Calculated properties

HSE06-D3(BJ)//r²SCAN+rVV10 run on bare α-quartz SiO2(0001), closed by siloxane bridges, reaction HfCl4 → HfCl3* + Cl* (dissociative adsorption), 1.44 nm² supercell (remark: not checked against measurements) finished: E_ads before reaction (negative = bound) = -0.56 eV, best-site reaction energy, separated reactants to product (best of the sites found) = 2.84 eV